Computed values

| Formula | Case | Theory | Remark | Result |
|---|---|---|---|---|
| amorphous InGaZnO<sub>4</sub> network | reaction Ga-O + H2O → Ga-OH + H-O of one molecule with one Ga-O bond, at one 2.13 Å bond picked for a low transition state, with the attacked Ga bonded to 5 O, and the leaving O to 2 Zn, 1 In and 1 Ga at angles of 93°, 121° and 129° to the bond | PBE0-D3(BJ) on r2SCAN+rVV10 geometries | the same calculation in r2SCAN+rVV10 missed its lab check on reaction energies; a learned potential made the glass; other bonds change too; the search is unsure in glasses with a metal; the molecule falls apart with no barrier | E(product) − E(empty glass) − E(free molecule) -0.34 eV |
| intermediate formed en route from IrCl3 and SiH2Cl2 to Ir(SiHCl2)Cl2 and HCl in the gas phase | triplet, whose only reacting bonds are the old Ir-Cl and the new Ir-Si | ωB97X-D3(BJ) | - | H–Cl distance (bond formed in the reaction) 2.54 angstrom; Mayer bond order of the H–Cl bond formed in the reaction 0.03 |
| β-Si<sub>3</sub>N<sub>4</sub>(0001) surface terminated with 6.0 NH<sub>2</sub> and 6.0 NH per nm² | band of the bend of CH bonded to two C (the 5th highest in wavenumber of 9 such; 2 modes per cell) at the reacting site after the step N-H* + SiPh(OMe)3 → N-SiPh(OMe)2* + MeOH, computational cell 1.5 nm² in area | r2SCAN+rVV10 | such values missed their lab check in r2SCAN+rVV10; the product may have lower forms | harmonic band position averaged over modes with intensities as weights 998 cm-1; harmonic wavenumber after deuteration (H → D) 823 cm-1 |
| amorphous In-Ga-Zn oxide (In:Ga:Zn = 1:4:1) | Ga atom (neighbours O at 1.77, 1.80 and 1.82 Å; nearest metal Zn at 3.12 Å; 2.39 Å from the defect) at an O vacancy (charge +2; the missing O was bonded to 1 In, 1 Ga and 1 Zn; nearest metals Ga at 2.4 Å, Zn at 2.6 Å, In at 2.6 Å, Ga at 2.8 Å and Ga at 2.9 Å) | LAK ΔSCF on r2SCAN geometries | not checked against measurements; a learned potential made the glass; without the cell's charged background, about 0.2 eV higher per unit of positive charge | Ga 2p BE shift vs. mean Ga BE of the defect-free film 1.34 eV |